At the PET-OMat-S (machine-learned potential) level, Hf3 Pt1 Si4 in #6 shows a K_0 of 135 GPa. According to r²SCAN+rVV10, SiGe3 in P-4m2 has a K_0 of 80 GPa.